* a-Al₂O₃ (7.2 OH/nm²), reaction O-H* + MoO2Cl2 → O-MoO2Cl* + HCl at a full inhibitor layer of butyltrihydroxysilane (bound by Si(nBu)(OH)3 + OH* → SiC4H11O3* + H2O; 3.6 per nm²), in-plane cell area 1.11 nm²: rev-vdW-DF2//r2SCAN+rVV10 (remark: not checked against measurements; one patch of a glass that a learned potential made; the separated products may be too high; the slab has a lower form) ΔE_rxn (separated reactants → separated products) 0.23 eV
* Ca-Zr co-doped wurtzite Al₀.₇₅Sc₀.₂₅N with 8.33% Ca and 8.33% Zr on the cation sites, σ = 0, single SQS configuration, Al₂₈Sc₁₂Zr₄Ca₄N₄₈: HSE06 piezoelectrically stiffened longitudinal sound velocity along the c axis 8.25 km/s